With revPBE+D3(BJ), we obtain for a (010) surface slab of Ga3Sn (≈8-Å-thick layer with the outermost Sn substituted by Pb, indices in the ordered crystal's lattice basis) a WF of 3.90 eV.